## Co$_3$Si in P6$_3$/mmc, #194
mBEEF results
electronic density of states near the Fermi level (within about 0.4 eV): 0.848 states/eV per atom

## Ti$_5$Mo$_3$Al$_4$N$_4$ in P3m1, #156
LDA results
electronic density of states near the Fermi level (within about 0.4 eV): 0.546 states/eV per atom

## ZnMnAsO in P4/nmm, #129
r²SCAN results
remark: doubtful
electronic density of states near the Fermi level (within about 0.4 eV): 0.326 states/eV per atom

## Cu$_5$Si$_2$S$_7$ in P1, #1, arsenic atom occupying a silicon lattice site ($\mathrm{As_{Si}}$), 1 of 4 replaced
r²SCAN results
electronic density of states near the Fermi level (within about 0.4 eV): 0.384 states/eV per atom